MgTe [R3m], +1% biaxial strain in the (0001) plane by r2SCAN0 (remark: doubtful: the k-mesh, or the interpolation on it, may be too coarse) => calculated band gap E$_g$ 4.13 eV; vs experimental value: unstrained MgTe (phase not stated): band gap 3.49 eV
hexagonal As1 Be1 Li1 [#186] by PET-MAD-S 1.6 (machine-learned potential) => formation energy -0.54 eV atom⁻¹
NiFe [Cmmm] by MACE-MPA-0 (machine-learned potential) => lowest optical phonon frequency at Γ (imaginary shown as negative) 144.7 cm-1
Ag2Al5 [C2/m] by DFT-PBEsol => bulk modulus B 93 GPa
monoclinic Hf1 Se4 Sn1 [#8] by HSE06+D3(BJ) => mean atomic volume 24.4 Å^3/atom
MgB2F8 [C2/m] by rVV10 => mean nearest-neighbour (NN) distance of boron for a coordination number of 4 1.419 Å
MoRu3Ge2 [P4/mmm] by hybrid DFT (HSE06) => formation energy -0.26 eV atom⁻¹
tetragonal As2 Ba2 Mn1 O2 Zn2 [#139], (001) biaxial strain, ε = +1% by PET-OMat-S (machine-learned potential) => mean atomic volume 20.4 Å^3/atom